Calculated properties

Compound  Symmetry  Case  Functional  Remark  ω_max(Γ) [cm^-1]
Ta2HfW5  P-4m2  -  SevenNet-l3i5 (machine-learned potential)  without LO-TO splitting  187
HfZrS3Se  Pm  -2% uniaxial strain along [001]  rVV10  without LO-TO splitting  309
intermetallic Zn3Ru  P6_3/mmc, hexagonal  -  HSE06  without LO-TO splitting  241
intermetallic HfTi2Sn  Pmmm, orthorhombic  -  GAM  without LO-TO splitting  245